Simulation summary

1. rhombohedral Sb2TeCl in R-3m: r²SCAN+rVV10 smallest antimony–antimony separation d_min 2.88 angstrom, Sb–Cl nearest-neighbor distance 2.89 angstrom, Sb–Te nearest-neighbor distance 2.96 angstrom
2. triclinic K4P4O12·2H2O in P-1: r2SCAN H–O nearest-neighbor distance 0.98 angstrom, P–O nearest-neighbor distance 1.48 angstrom, K–O nearest-neighbor distance 2.67 angstrom
3. rhombohedral Na2GaPuBr6 in R3: r²SCAN+U Pu–Br nearest-neighbor distance 2.88 angstrom, Na–Br nearest-neighbor distance 2.94 angstrom, Ga–Br nearest-neighbor distance 3.05 angstrom
4. orthorhombic Tl2AgCuCl5 in Cmc21: r²SCAN+U+rVV10 Cu–Cl nearest-neighbor distance 2.25 angstrom, Ag–Cl nearest-neighbor distance 2.63 angstrom, Tl–Cl nearest-neighbor distance 3.05 angstrom
5. Hf3Ni2RhGa3 in P-62m: r2SCAN Ni–Ga nearest-neighbor distance 2.55 angstrom, Rh–Ga nearest-neighbor distance 2.55 angstrom, Hf–Ni nearest-neighbor distance 2.71 angstrom
6. rhombohedral Rb2KEuCl6 in R-3m: r²SCAN+rVV10 Eu–Cl nearest-neighbor distance 2.67 angstrom, K–Cl nearest-neighbor distance 3.00 angstrom, Rb–Cl nearest-neighbor distance 3.38 angstrom
7. ameghinite (NaB3O3(OH)4): r2SCAN H–O nearest-neighbor distance 0.98 angstrom, B–O nearest-neighbor distance 1.35 angstrom, Na–O nearest-neighbor distance 2.38 angstrom
8. Cu4S3Cl in Pmn21: r2SCAN Cu–S nearest-neighbor distance 2.21 angstrom, Cu–Cl nearest-neighbor distance 2.41 angstrom